Ni3MnO6 [R3] by r2SCAN+U → crystal density 5.85 g/cm^3, formation energy with respect to competing phases 20 meV per atom